Pd-Ag-Zn compound PdAg2Zn6 (P-62m) / r2SCAN / g(E_F) 0.34 per eV per atom
Ca-Zn-Sn compound Ca6Zn2Sn (Immm) / r2SCAN / g(E_F) 0.51 per eV per atom
Sr2FeHfO6 (P4/mmm) / r2SCAN+U / g(E_F) 0.065 per eV per atom
MgRh2Ga (P4/mmm) / r2SCAN / g(E_F) 0.27 per eV per atom
La-Cd-In compound La2CdIn5 (I4/mmm) / r2SCAN / g(E_F) 0.50 per eV per atom
Ba-Pd-Au compound Ba2PdAu2 (C2/m) / r2SCAN / g(E_F) 0.47 per eV per atom
strontium gold nitride Sr12Au5N2 (C2/m) / r2SCAN / g(E_F) 0.39 per eV per atom
sodium lithium ruthenium oxide Na3Li2RuO6 (C2/m) / r2SCAN / g(E_F) 0.31 per eV per atom
Zr2TiNiPd3As4 (Pm) / r2SCAN / g(E_F) 0.18 per eV per atom
lithium mercury zinc fluoride Li2HgZnF8 (C2/m) / r2SCAN / g(E_F) 0.25 per eV per atom
magnesium iridium germanide MgIr2Ge (Fm-3m) / r2SCAN / g(E_F) 0.26 per eV per atom
Zr-Pd-Cu-Al compound ZrPdCuAl (P-3m1) / r2SCAN / g(E_F) 0.51 per eV per atom
Sr-Ca-Pt-Ga compound Sr2CaPt4Ga3 (P-4m2) / r2SCAN / g(E_F) 0.49 per eV per atom
ScZrV2Sb2 (I4mm) / r2SCAN / g(E_F) 0.42 per eV per atom
Ti-Pt-Ga compound Ti3PtGa2 (P4/mmm) / r2SCAN / g(E_F) 0.46 per eV per atom
yttrium manganese ruthenium silicide YMnRuSi2 (I-4m2) / r2SCAN / g(E_F) 0.26 per eV per atom
Sc2Pt5Ga (Pbam) / r2SCAN / g(E_F) 0.51 per eV per atom
La-Hf-Pd compound LaHfPd2 (R-3m) / r2SCAN / g(E_F) 0.75 per eV per atom
Pt-Cu compound Pt5Cu3 (P1) / r2SCAN / g(E_F) 0.88 per eV per atom
Sm-Au-Sn compound SmAuSn (P63mc) / r2SCAN / g(E_F) 0.14 per eV per atom
lanthanum cobalt indium carbide La2Co2In2C (C2/m) / r2SCAN / g(E_F) 0.65 per eV per atom
cesium rubidium silver bromide Cs2RbAgBr5 (Cmc21) / r2SCAN+rVV10 / g(E_F) 0.25 per eV per atom
Sr-Au-Bi compound Sr4AuBi2 (R-3m) / r2SCAN+rVV10 / g(E_F) 0.49 per eV per atom
Sc6C2NS2 (C2/m) / r2SCAN / g(E_F) 0.27 per eV per atom
Ta2Ru5B2P (P4/mbm) / r2SCAN / g(E_F) 0.23 per eV per atom
Zr2GeC MAX phase / r2SCAN / g(E_F) 0.39 per eV per atom
Pa3P4 (I-43d) / r2SCAN / g(E_F) 1.37 per eV per atom
magnesium palladium silicide Mg2Pd5Si3 (Cmc21) / r2SCAN / g(E_F) 0.30 per eV per atom
titanium tantalum germanide Ti3Ta3Ge4 (Amm2) / r2SCAN / g(E_F) 0.33 per eV per atom
Bi3IrO7 (P-1) / r2SCAN / g(E_F) 0.099 per eV per atom
Fe-Ni-Ag compound FeNi6Ag (P4/mmm) / r2SCAN / g(E_F) 0.76 per eV per atom
Y3Au2In9 (Immm) / r2SCAN / g(E_F) 0.30 per eV per atom